DFT results

[LAK] La on Ti's site in a stack of monoclinic HfO2(010) between TiN(001) electrodes, 1.0 Å from the electrode's outer plane at interface 1, at a site bonded to 5 N + 1 O, 9.4×10¹³ per cm² (remark: one site in one model; includes a wider rearrangement of the stack; not checked against measurements): formation energy E_form at the metal electrode's Fermi level (chemical potentials from dhcp La and hcp Ti) = 0.89 eV